Computed values

HfSi<sub>4</sub>Ti (F222) was studied in PW91 (remark: doubtful: it includes the strain energy of another functional's geometry), where its energy of formation equals -0.5 eV per atom.